Formula & Case & Method & Remark & Core-level C 1s binding-energy shift (relative to C bonded to 2 H, C and Si in gaseous Si(nPr)(OMe)3) [eV] & Initial-state part of the C 1s shift (relative to C bonded to 2 H, C and Si in gaseous Si(nPr)(OMe)3) [eV] & Final-state (screening) part of the C 1s shift (relative to C bonded to 2 H, C and Si in gaseous Si(nPr)(OMe)3) [eV] \\
\hline
non-crystalline SiO$_{2}$ carrying 4.1 OH per nm² of surface & C atom (in a molecule with no bond to the surface; bonded to 2 H, C and Si) of intact adsorbed Si(nPr)(OMe)3, coverage 0.69 per nm² & r2SCAN ΔSCF on r2SCAN+rVV10 geometries & not checked against measurements; one small patch, and a learned potential made the glass; the surface is metastable, as it has a lower form & -0.27 & 0.51 & -0.78 \\